Compound; Symmetry; Method; Net moment [μB/atom]
Li8NpSe6; R-3; r2SCAN meta-GGA; 0.00